Simulation summary

| formula | space group | system | method | electron affinity (EA) [eV] | experiment |
|---|---|---|---|---|---|
| wurtzite CdTe | P63mc | (11-20) surface, 4.6 Å film | PBEsol+D3 | 2.94 | CdTe (zinc blende, F-43m): electron affinity 4.28 eV (300 K) |